Computed values

r²SCAN gives ordered Mg0.2Zn0.8S [I-4] an elastic shear modulus of 32 GPa and a Young's modulus of elasticity of 83 GPa.
r2SCAN+rVV10 gives BaZnPbSb [I4/mmm] an elastic shear modulus of 20 GPa and a Young's modulus of elasticity of 51 GPa.
r²SCAN gives Hf2MoRe [Fm-3m] an elastic shear modulus of 50 GPa and a Young's modulus of elasticity of 137 GPa.
r2SCAN+U predicts that TiGeVO6 [Pna21] has an elastic shear modulus of 115 GPa and a Young's modulus of elasticity of 298 GPa.
r²SCAN predicts that Nd3GeS2 [Immm] has an elastic shear modulus of 51 GPa and a Young's modulus of elasticity of 125 GPa.
r²SCAN predicts that Ba3Ta2O7 [I4/mmm] has an elastic shear modulus of 71 GPa and a Young's modulus of elasticity of 183 GPa.
r2SCAN+U gives Lu2Cu3FeO6 [C2/m] an elastic shear modulus of 41 GPa and a Young's modulus of elasticity of 113 GPa.
r²SCAN gives YHfONS [P3m1] an elastic shear modulus of 76 GPa and a Young's modulus of elasticity of 195 GPa.
r2SCAN+U predicts that spinel Cu2GeO4 [I41/amd] has an elastic shear modulus of 61 GPa and a Young's modulus of elasticity of 157 GPa.
r²SCAN gives HfSnO4 [Pc] an elastic shear modulus of 83 GPa and a Young's modulus of elasticity of 216 GPa.
r²SCAN predicts that HfMn2Co3Sb3 [Imm2] has an elastic shear modulus of 65 GPa and a Young's modulus of elasticity of 164 GPa.
r²SCAN gives Dy2MgTa2WN6 [Cmcm] an elastic shear modulus of 187 GPa and a Young's modulus of elasticity of 455 GPa.